Computed values

formula; symmetry; case; method; remark; result
silicon-I; -; Pt_Si center, neutral charge state; DFT-r2SCAN; rough, as its electronic state depends on the k-points; "Pt–Si interatomic distance (3 closest Si neighbours) 2.33 Å; interatomic distance r(Pt–Si) to the 4th closest Si atom 2.34 Å"
4H-SiC; P63mc; Pt on C's site, 4H polytype, quasi-cubic (k) C site, charge +2; DFT-PBEsol; from a small supercell, whose images affect the defect strongly; "Pt–Si interatomic distance (3 closest Si neighbours) 2.25 Å; stretching force constant between platinum and each of its 3 nearest silicon atoms 13.8 eV/Å²; interatomic distance r(Pt–Si) to the 4th closest Si atom 2.32 Å; Pt–Si stretching force constant for the 4th nearest Si atom 10.3 eV/Å²"